First-principles data

## 10^15 cm⁻³ Li-doped CuBr from growth at 280 °C and anion share 1
VASP (PBEsol with hybrid band edges) results
remark: a lower limit
log10 of the solubility per cm³: 21.50

## CuInSe2 doped to 10^18 cm⁻³ with zinc and prepared at a growth temperature of 950 °C, a copper share of 0.8 and an anion share of 0.8
VASP (PBEsol) results
remark: a lower limit
log10 of the solubility per cm³: 21.50

## 10^16.6 cm⁻³ Li-doped Cu2O from growth at 750 °C and anion share 0.8
HSE06 defect energies with PBEsol corrections results
remark: a lower limit
log10 of the solubility per cm³: 21.50

## ZnTe:Li,Al ([Li] = 10^20.4 cm⁻³, [Al] = 10^20.2 cm⁻³) grown at 1000 °C with anion share 0.95
HSE (33% exact exchange) defect and phase energies in mass action results
log10 of the solubility per cm³: 20.61
supersaturation: -0.0618 eV